Simulation summary

We ran RPBE on r²SCAN geometries on Mn_Ru in Ru2Al3 [I4/mmm] (rich limits from the elemental reference phases or the onset of spontaneous vacancy formation, neglecting secondary compound phases) (remark: not checked against measurements) and found that its solution energy (Ru-rich, Mn from bulk Mn) is 0.96 eV and its solution energy (Al-rich, Mn from bulk Mn) is -0.72 eV.
When Rh on Ti's site in Ti [P63/mmc] is calculated with optB86b-vdW on r²SCAN geometries (remark: not checked against measurements), the solution energy (against bulk Rh) is -0.93 eV.
We ran RPBE on rescaled r²SCAN geometries on sulfur trapped by the zirconium vacancy in ZrN [Fm-3m] (S adjacent to 1 N, relative to the defect-free crystal and gas-phase S2, pure Zr as reservoir for the removed Zr) (remark: not checked against measurements) and found that its solution energy (without zero-point energy) is 5.24 eV and its solution energy (with zero-point energy from r2SCAN) is 5.28 eV.
When Os_i in Ta5N6 [P63/mcm] is calculated with RPBE on r²SCAN geometries (remark: not checked against measurements), the solution energy (against bulk Os) is 5.72 eV.
We ran RPBE on r²SCAN geometries on Fe_Al in Ti2AlN [P63/mmc] (remark: not checked against measurements) and found that its solution energy (against bulk Fe and bulk Al) is 1.21 eV.
We ran optB86b-vdW on r²SCAN geometries on Pt_C in WC [P-6m2] (rich limits from the elemental reference phases or the onset of spontaneous vacancy formation, neglecting secondary compound phases) (remark: not checked against measurements) and found that its solution energy (W-rich, Pt from bulk Pt) is 7.59 eV and its solution energy (C-rich, Pt from bulk Pt) is 8.08 eV.
We ran optB86b-vdW on r²SCAN geometries on In_Si in ZrSi2 [Cmcm] (most favorable crystallographically distinct site) (remark: not checked against measurements) and found that its solution energy (against bulk In and bulk Si) is 0.74 eV.
We ran r²SCAN on interstitial Rh in RuSi [Pm-3m] (remark: not checked against measurements) and found that its solution energy (against bulk Rh) is 7.00 eV.
When K_Al in NbAl3 [I4/mmm] (lowest-energy inequivalent site, rich limits bounded by the elemental phases or spontaneous vacancy formation, competing compounds not considered) is calculated with r²SCAN (remark: not checked against measurements), the solution energy (Nb-rich, K from bulk K) is 5.02 eV and the solution energy (Al-rich, K from bulk K) is 5.66 eV.
We ran HSE06 on r²SCAN geometries on amorphous SiO2 (densified) containing one interstitial Mo atom (charge state q = +3, electron chemical potential at midgap, average over the cells' most stable sites) (remark: not checked against measurements; the glass is a bond-switching model) and found that its solution energy (against a free Mo atom) is 0.50 eV.
When interstitial Cd in Ti2N [P42/mnm] is calculated with PBEsol on r²SCAN geometries (remark: not checked against measurements), the solution energy (against bulk Cd) is 6.14 eV.
When B trapped at a vacancy in Ni [Fm-3m] (ferromagnetic, B next to 8 Ni, including the vacancy's formation, B taken from α-rhombohedral B) is calculated with r²SCAN on rescaled RPBE geometries (remark: not checked against measurements; this functional tends to overestimate metals' moments), the solution energy (without zero-point energy) is 0.98 eV.
When In_i in TiAlN2 [I41/amd] (ordered alloy) is calculated with PBEsol on r²SCAN geometries (remark: not checked against measurements; it pushes an atom of Ti off its site), the solution energy (against bulk In) is 12.45 eV.
We ran RPBE on r²SCAN geometries on Ir_Ti in TiC [Fm-3m] (rich limits from the elemental reference phases or the onset of spontaneous vacancy formation, neglecting secondary compound phases) (remark: not checked against measurements) and found that its solution energy (Ti-rich, Ir from bulk Ir) is 2.27 eV and its solution energy (C-rich, Ir from bulk Ir) is 1.77 eV.
When Be_Nb in Nb [Im-3m] is calculated with RPBE on r²SCAN geometries (remark: not checked against measurements), the solution energy (against bulk Be) is 0.62 eV.
When Ag on N's site in NbN [P-6m2] is calculated with r²SCAN (remark: not checked against measurements), the solution energy (against bulk Ag and N2) is 11.78 eV.